Calculated properties

| compound | symmetry | method | formation energy of a 5 nm particle, from slabs that a learned potential relaxed and DFT didn't [eV per atom] |
|---|---|---|---|
| ordered W0.5Mo0.5O3 | No. 174 | r2SCAN+rVV10, with faces that a learned potential relaxed and DFT didn't | -2.063 |
| Mg4V2O9 | No. 72 | r2SCAN+U, with faces that a learned potential relaxed and DFT didn't | -2.588 |
| NaLa2Sb3O11 | No. 201 | r2SCAN, with faces that a learned potential relaxed and DFT didn't | -2.154 |
| NbCo4Zn4 | No. 139 | r2SCAN, with faces that a learned potential relaxed and DFT didn't | 0.148 |